compound	system	functional	remark	result
hydroxylated m-ZrO2(-111) with 4.5 bridging OH/nm²	tetrakis(dimethylamido)zirconium adsorbed on a full inhibitor layer of aniline (bound by aniline + OH* → C6H6N* + H2O; 2.3 per nm²), less one molecule per cell,, 1.33 nm² surface unit cell	transition-state theory on optB88-vdW//r2SCAN+rVV10	not checked against measurements; with estimated vibrations	Arrhenius Ea for molecular desorption at 250 °C 1.98 eV; log10(k_des/s⁻¹) for molecular desorption at 150 °C 1.7; log10(k_des/s⁻¹) for molecular desorption at 250 °C 6.2; log10(k_des/s⁻¹) for molecular desorption at 350 °C 9.2
TiN(111), with a full layer of O in the places of the next N, and H on one O in three	reaction O-H* + Ru(tmm)(CO)3 → O-Ru(CO)3(tmm·H)* (Ru(tmm)(CO)3 = tricarbonyl(trimethylenemethane)ruthenium) at a full inhibitor layer of 3-hexyne (bound by hexyne + H* → C6H11*; 3.1 per nm²), 1.62 nm² cell, gas at 10 Pa	transition-state theory on optB88-vdW//r2SCAN+rVV10	not checked against measurements; a structure isn't fully relaxed; from a constrained structure, not a true saddle; other bonds change too; the final products' energy is unknown; with estimated vibrations	log10 of the net turnover frequency in s⁻¹ at 150 °C, neglecting competing reactions -34.0; log10 of the net turnover frequency in s⁻¹ at 250 °C, neglecting competing reactions -27.5; log10 of the net turnover frequency in s⁻¹ at 350 °C, neglecting competing reactions -23.2
bare (0001) face of cobalt	reaction CoCp(CO)2 → Co(CO)2* + C5H5* (CoCp(CO)2 = dicarbonyl(cyclopentadienyl)cobalt) at a full inhibitor layer of (dimethylamino)trimethylsilane (bound by SiMe3(NMe2) → SiC5H14N* + ½ H2; 2.0 per nm²), less one molecule per cell,, 1.47 nm² surface unit cell	optB88-vdW//r2SCAN+rVV10	not checked against measurements; from a constrained structure, not a true saddle; other bonds change too	ETS relative to the separated reactants -1.55 eV; energy barrier with respect to the adsorbed state 1.17 eV; inhibitor-induced shift in transition-state energy (inhibited minus uninhibited surface, each at its best site) 0.53 eV
bare Mo(110)	reaction MoO2Cl2 → MoO2Cl* + Cl* at a full inhibitor layer of iodoethane (bound by EtI → C2H5* + I*; 2.6 per nm²), 1.54 nm² cell	r2SCAN+rVV10	not checked against measurements; the inhibitors move aside, over an unknown barrier	reaction energy before product desorption, relative to the separated reactants -3.40 eV